Simulation summary

* Au$_{2}$Ba$_{3}$In$_{7}$ (C2/m), neutral B$_{i}$ defect, 36 atoms per supercell, pure elements as reference: DFT (PBEsol) formation energy 2.24 eV